First-principles data

Compound  Space group  Functional  400–700 nm absorption cross section per volume of a sphere in water in the small-particle limit [μm²/μm³]  700–1350 nm absorption cross section per volume of a sphere in water in the small-particle limit [μm²/μm³]
Y$_2$Pd$_3$PtGe$_4$  P$\bar{4}$m2  r2SCAN  24  6.0
TiTaMnFe  P4mm  r2SCAN  6.9  3.1
La$_3$Al  Pm$\bar{3}$m  r2SCAN  14  3.6
Sc$_4$Rh$_3$Ag  P4/mmm  r2SCAN  24  6.0
NiSiSb  P2$_1$/c  r2SCAN  7.3  2.0
Cu6GaSn  P-6m2  r2SCAN  21  1.9
ordered Zr$_{0.2}$Ti$_{0.8}$  I4/m  r2SCAN  15  4.8
Sc$_5$Rh$_4$Au  P4/mmm  r2SCAN  24  5.3